Simulation summary

formula; symmetry; system; theory; remark; result
ZrTi2V3C6; P-1; -; HSE; -; electronic density of states near the Fermi level (within about 0.4 eV) 0.319 states/eV per atom
Sc4In3AlN8; Pmm2; C replacing N (site 3 of 6), 1-in-16 replacement; r²SCAN; doubtful; "net spin magnetic moment per cell 0.102 Bohr magnetons; maximum site-projected spin moment 0.031 Bohr magnetons"
Hf5C3Sn2; C2/m; neutral missing Hf atom (site 3 of 3), 30-atom host supercell; vdW-DF3-opt1; -; electronic density of states near the Fermi level (within about 0.4 eV) 0.310 states/eV per atom
Ti3CrPt12; P4/mmm; neutral Pt vacancy (site 3 of 5), 32-atom cell; r²SCAN; -; "electronic density of states near the Fermi level (within about 0.4 eV) 0.568 states/eV per atom; electron spin polarization in an energy window around EF 29.35 %; net spin magnetic moment per cell 7.025 Bohr magnetons; maximum site-projected spin moment 3.554 Bohr magnetons"
YTlGeBr6(11-20) surface; P312; t_film = 7.2 Å; HSE; -; E_surf 0.1 J m-2
RuIr2Si2; P-3m1; -; GGA-PBEsol; -; calculated energy gap 0.0 eV
Ni3Si4(001) surface; C2/m; t_film = 13.5 Å; MS-PBEl; -; electronic density of states near the Fermi level (within about 0.2 eV) 0.304 states/eV per atom
Sr2AuGe3; Fmmm; Zn replacing Ge (site 2 of 2), 1-in-12 replacement; r²SCAN; -; electronic density of states near the Fermi level (within about 0.4 eV) 0.293 states/eV per atom
ordered Sr0.25Ca0.75Zn2; P3m1; neutral Sr-on-Ca antisite defect (next to 3 Ca, 1 Sr and 12 Zn), 36-atom supercell, referenced to the pure elements; GGA-PBEsol; -; E_f 0.3 eV
Sr5InGa5; P-6m2; neutral Ga vacancy (4-fold site), 33-atom cell, from the pure elements; HSE; doubtful: it includes the strain energy of another functional's geometry; E_f 1.3 eV
Sc12TiAl3; P4/mmm; Ta replacing Sc (site 1 of 5), 1-in-24 replacement; SG4; -; ΔE_sub 0.4 eV
KLi2As; Pmmn; -; HSE; -; E_form -0.7 eV per atom
Au4Cu3In; Fmmm; -; GGA-PBEsol; -; calculated energy gap 0.0 eV
Rh4NiSi2; R-3m; -; GGA-PBEsol; -; "electronic density of states near the Fermi level (within about 0.2 eV) 0.753 states/eV per atom; Hill-averaged shear modulus GH 94.32 GPa; Young's modulus (Voigt–Reuss–Hill average) 250.2 GPa; second-order elastic constant C11 363.6 GPa; second-order elastic constant C12 199.3 GPa; second-order elastic constant C13 165.6 GPa"
VMoC; P3m1; -; GGA-PBEsol; -; volume per atom 11 Å^3/atom
In2Ga2S3Te; P3m1; neutral Te-on-S antisite defect (site 3 of 3), 32-atom supercell, referenced to the pure elements; SevenNet-0 (machine-learned potential); doubtful: it includes the strain energy of another functional's geometry; E_f 0.5 eV
La2Pd4GaAl3; C222; neutral missing Pd atom (site 1 of 3), 30-atom host supercell; r²SCAN; -; electronic density of states near the Fermi level (within about 0.4 eV) 0.568 states/eV per atom
Rh4Ni3Ge(100) surface; I4/mmm; t_film = 3.8 Å; PBEsol+SOC; -; net magnetization 0.6 Bohr magnetons per atom
BaRh2B2(101) surface; I4/mmm; t_film = 7.3 Å; GGA-PBEsol; -; vacuum work function 4.0 eV
CaGa4; I4/mmm; (100) surface, 8.6 Å film; BEEF-vdW; -; electronic density of states near the Fermi level (within about 0.2 eV) 0.405 states/eV per atom
Ba2Ti2O5; P4/mmm; neutral He in an interstitial position, 36-atom supercell, referenced to the pure elements; MACE-MPA-0 (machine-learned potential); -; E_f 0.2 eV
Ni2Se3(10-11) surface; R-3c; t_film = 7.5 Å; HSE; -; vacuum work function 5.5 eV
Pd2Cu2In; C2/m; -; r²SCAN; -; electronic density of states near the Fermi level (within about 0.4 eV) 0.346 states/eV per atom
HfMoN2; Pnma; (100) surface, 13.6 Å film; HSE; -; vacuum work function 4.4 eV
ScAgTe2; P-3m1; -; rMS-RPBEl; -; "calculated maximum gap around the Fermi energy 0.340 eV; calculated E_LUMO − E_HOMO 0.340 eV"
HfIr2In(100) surface; I4/mmm; t_film = 8.6 Å; rev-vdW-DF2; -; electronic density of states near the Fermi level (within about 0.2 eV) 0.522 states/eV per atom
Sc2PdSi2; P4/mbm; (100) surface, 9.5 Å film; GGA-PBEsol; -; vacuum work function 3.7 eV
RhNi3(111) surface; Pm-3m; t_film = 4.1 Å; vdW-DF-cx; -; net magnetization 0.8 Bohr magnetons per atom
Bi2In2Sb2Te9; -; Mg replacing Bi in a sheet, 1-in-4 replacement; GGA-PBEsol; doubtful; vacuum work function 5.2 eV
GaAlAsSb(100) surface; Pmm2; t_film = 10.5 Å; HISS; -; calculated smallest direct gap 1.668 eV
La2FeZnO6; R-3; Ti replacing La, 1-in-8 replacement; HSE; -; "net spin magnetic moment per cell 17 Bohr magnetons; maximum site-projected spin moment 4.100 Bohr magnetons"
GeS2 (germanium(IV) sulfide); P42/nmc; Bi replacing S, 1-in-16 replacement; r2SCAN+rVV10; doubtful: the moment doesn't fit the electron count, so bands are partly filled on this k-mesh; "net spin magnetic moment per cell 0.556 Bohr magnetons; maximum site-projected spin moment 0.197 Bohr magnetons"